Simulation summary

Compound	Symmetry	System	Theory	Remark	Result
CuMg<sub>2</sub>GaS<sub>4</sub>	I-42m	Zn<sub>Ga</sub> center	r2SCAN with HSE06 band edges	further charges may be stable	(0/-1) level relative to the valence band maximum 0.71 eV; (0/-1) level's depth below the conduction band minimum 2.25 eV
chalcopyrite CdSiAs2	I-42d	Cd vacancy	r2SCAN with HSE06 band edges	further charges may be stable	(-1/-2) level relative to the valence band maximum 0.20 eV; (-1/-2) level's depth below the conduction band minimum 1.22 eV
ordered Mg<sub>0.25</sub>Cd<sub>0.75</sub>Te	I-42m	Al<sub>Mg</sub> center	HSE06	-	(+1/0) level relative to the valence band maximum 1.99 eV; (+1/0) level's depth below the conduction band minimum 0.02 eV
tetragonal As<sub>2</sub>O<sub>5</sub>	-	V<sub>As</sub> center, on the 4a site, fractional coordinates 0.1, 0.1, 0	r2SCAN with HSE06 band edges	-	(0/-1) level relative to the valence band maximum 2.35 eV; (0/-1) level's depth below the conduction band minimum 1.34 eV; (-1/-3) level relative to the valence band maximum 2.86 eV; (-1/-3) level's depth below the conduction band minimum 0.83 eV; (-3/-5) level relative to the valence band maximum 3.53 eV; (-3/-5) level's depth below the conduction band minimum 0.15 eV
monoclinic Ga<sub>2</sub>O<sub>3</sub>	-	nearest-neighbor Ti<sub>Ga</sub>–H<sub>i</sub> pair	HSE06	at or just beyond a band edge in HSE06	(+1/-1) level relative to the valence band maximum 4.38 eV; (+1/-1) level's depth below the conduction band minimum -0.20 eV
CuBO<sub>2</sub>	I-42d	V<sub>B</sub> center	HSE06	-	(-2/-3) level relative to the valence band maximum 1.79 eV; (-2/-3) level's depth below the conduction band minimum 1.11 eV
chalcopyrite BeSiAs<sub>2</sub>	-	V<sub>Si</sub> center	HSE06	further charges may be stable	(+2/+1) level relative to the valence band maximum 0.08 eV; (+2/+1) level's depth below the conduction band minimum 1.58 eV; (+1/0) level relative to the valence band maximum 0.50 eV; (+1/0) level's depth below the conduction band minimum 1.16 eV; (0/-2) level relative to the valence band maximum 1.40 eV; (0/-2) level's depth below the conduction band minimum 0.26 eV
ZnInGeAs<sub>3</sub>	Cm	C<sub>As</sub> center, on the 2a site, fractional coordinates 0.51, 0, 0.23	r2SCAN+rVV10 with HSE06 band edges	-	(0/-1) level relative to the valence band maximum 0.04 eV; (0/-1) level's depth below the conduction band minimum 0.26 eV
Sr<sub>2</sub>LaGaO<sub>5</sub>	Fmmm	V<sub>Sr</sub> center, frac. coords [0.25, 0.25, 0.25], Wyckoff symbol 8f	HSE06	-	(0/-1) level relative to the valence band maximum 0.55 eV; (0/-1) level's depth below the conduction band minimum 4.44 eV; (-1/-2) level relative to the valence band maximum 0.67 eV; (-1/-2) level's depth below the conduction band minimum 4.32 eV
AgAlSiSe<sub>4</sub>	I-4	vanadium replacing aluminum	HSE06	-	(+1/0) level relative to the valence band maximum 0.10 eV; (+1/0) level's depth below the conduction band minimum 2.84 eV; (0/-1) level relative to the valence band maximum 1.68 eV; (0/-1) level's depth below the conduction band minimum 1.26 eV
Na<sub>2</sub>PtSe<sub>2</sub>	Cmc2<sub>1</sub>	Pt<sub>i</sub> center	r2SCAN with HSE06 band edges	further charges may be stable	(+2/+1) level relative to the valence band maximum 0.08 eV; (+2/+1) level's depth below the conduction band minimum 1.75 eV; (+1/0) level relative to the valence band maximum 0.58 eV; (+1/0) level's depth below the conduction band minimum 1.25 eV
SrAg<sub>2</sub>SiS<sub>4</sub>	I222	N<sub>S</sub> center	HSE06	-	(0/-1) level relative to the valence band maximum 0.04 eV; (0/-1) level's depth below the conduction band minimum 1.67 eV